Calculated properties

## ordered Sc0.5Al0.5N (space group P2/m)
r2SCAN results
lattice parameter a: 5.261 Å
lattice parameter b: 3.033 Å
c: 7.435 Å

## BaAlP2O8 (space group P-3m1), neutral vacant oxygen site (VO) (4-fold site), 36 atoms/cell
mBEEF results
electronic density of states near the Fermi level (within about 0.4 eV): 0.410 states/eV per atom

## manganese metagermanate (space group C2/c)
r2SCAN results
remark: not the ground state
computed widest DOS gap near the Fermi level EF: 0.755 eV
computed energy of the lowest unoccupied state relative to the highest occupied state: 0.755 eV

## MgHf2C (space group R3m)
r2SCAN+SOC results
electronic density of states near the Fermi level (within about 0.2 eV): 0.579 states/eV per atom
average electron speed at the Fermi level: 3.656 10⁵ m/s